compound, case, functional, remark, result
Si–Ge bond cleavage in SiH2(OH)-GeH3 (a cluster model of SiGe) by F⁻ in aqueous solution, "associative pathway, 3 additional explicit waters, etchant concentration 1 mol/L", r2SCAN-D4/SMD//B3LYP-D4, "this method missed its lab check; rough, as its top isn't a saddle; ωB97M-V's barriers for Ge and SiGe are far above those from measured etch rates", Gibbs free energy of activation ΔG‡ at 25 °C for the greatest climb from the reactants or any previously reached minimum 43.8 kJ mol⁻¹; log10 of the Eyring rate constant per bond (s⁻¹) at 25 °C and 1 M etchant 5.1
"aqueous cleavage of the Si-N bond of Si(NH2)-NH at a corner of the cage Si4(NH)6, whose other corners bear H (a cluster model of silicon nitride) by acid hydrolysis with H3O⁺", "associative pathway, 3 additional explicit waters, etchant concentration 1 mol/L", ωB97M-V/C-PCM//B3LYP-D4, this method missed its lab check; ωB97M-V's Si-N barriers are far below those from measured etch rates, Gibbs free energy of activation ΔG‡ at 25 °C for the greatest climb from the reactants or any previously reached minimum 12.6 kJ mol⁻¹; log10 of the Eyring rate constant per bond (s⁻¹) at 25 °C and 1 M etchant 10.6
Si-O bond-breaking step in wet etching of Hf silicate by aqueous HF plus H3O⁺ (cluster model Si(OH)3-OHf(OH)3), "extra explicit H2O: 3, etchant: 1 mol/L, preassociated, mechanism: associative", r2SCAN-D4/SMD//B3LYP-D4, "this method missed its lab check; the metal has fewer neighbors than in many solids, so may react far more easily than its film; the metal may hold too few waters; forms with a further bridge, which can be much lower, were left out", Gibbs free energy of activation ΔG‡ at 25 °C for the greatest climb from the reactants or any previously reached minimum 56.0 kJ mol⁻¹; log10 of the pseudo-first-order Eyring rate constant per bond in s⁻¹ at 25 °C and 1 mol/L preassociated etchant 3.0
aqueous Si–N bond cleavage in Si(NH2)3-NHSiH3 (Si3N4 cluster model) by H2O with the assistance of H3PO4, "extra explicit H2O: 3, etchant: 1 M, path: second alternative to the lowest found, mechanism: associative", LC-ωPBE-D3(BJ)/SMD//B3LYP-D4, this method missed its lab check; ωB97M-V's Si-N barriers are far below those from measured etch rates, Gibbs free energy of activation ΔG‡ at 25 °C for the greatest climb from the reactants or any previously reached minimum 84.8 kJ mol⁻¹